CaCr2PAs (space group I4mm) was studied in PW91, where its net magnetic moment equals 0.5 μB/atom.
CrGeO3 (space group R-3) was studied in LDA, where its net magnetic moment equals 0.0 μB/atom.